Calculated properties

crystal; case; functional; remark; result
Si(100)-(2×1), with one H on each dimer atom; pyridine adsorbed, 1.18 nm² cell; transition-state theory on ωB97M-V//r²SCAN+rVV10; not checked against measurements; log10 of the molecular desorption rate constant in s⁻¹ at 150 °C 12.7
amorphous Si3N4 surface with 4.3 NH2 nm⁻² and 4.3 NH nm⁻²; "tricarbonyl(trimethylenemethane)ruthenium adsorbed on a full inhibitor layer of acetylacetone (enol) (bound by Hacac + NH2* → C5H7O2* + NH3; 3.4 per nm²), less one molecule per cell,, 1.16 nm² cell"; transition-state theory on rev-vdW-DF2//r²SCAN+rVV10; "not checked against measurements; one patch of a glass that a learned potential made; the slab has a lower form; with estimated vibrations"; log10 of the molecular desorption rate constant in s⁻¹ at 150 °C 11.9
bare Ru(0001); "tetrakis(dimethylamido)hafnium adsorbed on a full inhibitor layer of hexanethiol (bound by HexSH → C6H13S* + ½ H2; 5.7 per nm²), less one molecule per cell,, 1.57 nm² cell"; transition-state theory on r²SCAN+rVV10; "not checked against measurements; with estimated vibrations"; log10 of the molecular desorption rate constant in s⁻¹ at 150 °C 12.0
bare W(110); "(cyclopentadienyl)tris(dimethylamido)hafnium adsorbed on a full inhibitor layer of butylphosphonic acid (bound by BuPO3H2 → PC4H10O3* + ½ H2; 5.4 per nm²), 1.48 nm² cell"; transition-state theory on r²SCAN+rVV10; "not checked against measurements; with estimated vibrations"; log10 of the molecular desorption rate constant in s⁻¹ at 150 °C 12.2
non-crystalline SiO2 with 4.1 surface OH groups per square nanometer; "(2,4-dimethylpentadienyl)(ethylcyclopentadienyl)ruthenium adsorbed on a full inhibitor layer of trimethoxy(propyl)silane (bound by Si(nPr)(OMe)3 + H* → SiC5H13O2* + CH4O; 2.8 per nm²), 1.45 nm² cell"; transition-state theory on HSE06-D3(BJ)//r²SCAN+rVV10; "not checked against measurements; one patch of a glass that a learned potential made; the slab has a lower form; with estimated vibrations"; log10 of the molecular desorption rate constant in s⁻¹ at 150 °C 12.2
bare (111) face of copper; inhibitor layer of 1,3-diisopropylimidazol-2-ylidene (bound by IiPr → IiPr*), 1.48 nm² cell, 0.7 molecules per nm²; transition-state theory on optB88-vdW//r²SCAN+rVV10; r2SCAN+rVV10 missed its lab check on layers' densities and losses; "log10 of the molecular desorption rate constant in s⁻¹ at 150 °C -6.6; log10 of the molecular desorption rate constant in s⁻¹ at 250 °C -1.9; log10 of the molecular desorption rate constant in s⁻¹ at 350 °C 1.3; log10 of the molecular desorption rate constant in s⁻¹ at 450 °C 3.5"
non-crystalline Al2O3 with 7.2 surface OH groups per square nanometer; "Mo(CO)6 adsorbed on a full inhibitor layer of hexanethiol (bound by HexSH + OH* → C6H13S* + H2O; 4.5 per nm²), less one molecule per cell,, 1.11 nm² cell"; transition-state theory on rev-vdW-DF2//r²SCAN+rVV10; "not checked against measurements; one patch of a glass that a learned potential made; the slab has a lower form; with estimated vibrations"; log10 of the molecular desorption rate constant in s⁻¹ at 150 °C 12.2
fluorine-terminated TiN(111) with fluorine on every site that the next nitrogen layer would occupy; butanethiol adsorbed, 0.93 nm² cell; transition-state theory on optB88-vdW//r²SCAN+rVV10; not checked against measurements; "log10 of the molecular desorption rate constant in s⁻¹ at 150 °C 11.3; log10 of the molecular desorption rate constant in s⁻¹ at 250 °C 12.3; log10 of the molecular desorption rate constant in s⁻¹ at 350 °C 13.0"
bare (110) face of molybdenum; "(diisopropylamino)silane adsorbed on a full inhibitor layer of butanethiol (bound by BuSH → C4H9S* + ½ H2; 5.9 per nm²), 1.54 nm² cell"; transition-state theory on optB88-vdW//r²SCAN+rVV10; "not checked against measurements; with estimated vibrations"; log10 of the molecular desorption rate constant in s⁻¹ at 150 °C 12.3
non-crystalline HfO2 with 6.7 surface OH groups per square nanometer; "tetrakis(ethylmethylamido)hafnium adsorbed on a full inhibitor layer of bis(dimethylamino)dimethylsilane (bound by SiMe2(NMe2)2 + H* → SiC4H12N* + C2H7N; 1.7 per nm²), 1.19 nm² cell"; transition-state theory on rev-vdW-DF2//r²SCAN+rVV10; "not checked against measurements; one patch of a glass that a learned potential made; with estimated vibrations"; log10 of the molecular desorption rate constant in s⁻¹ at 150 °C 11.6